DFT results

We ran PET-OMat-S (machine-learned potential) on In4GaAs2Sb3 (R3m) and found that its elastic modulus C44 is 18.52 GPa, its Poisson's ratio (Voigt–Reuss–Hill average) is 0.292, its H_V (empirical estimate) is 2.995 GPa, its longitudinal acoustic velocity (polycrystalline average) is 3.569 km s⁻¹, its shear sound speed (polycrystalline) is 1.933 km s⁻¹ and its Debye characteristic temperature from elastic data is 200.9 K.